Simulation summary

crystal & symmetry & case & method & remark & RPBE energy of O$_{2}$ fragments coadsorbed on neighboring sites [eV] \\
\hline
Ni3Pd2Ag & P-1 & (001) surface & RPBE & on the first side of (001), next to Pd & -0.37 \\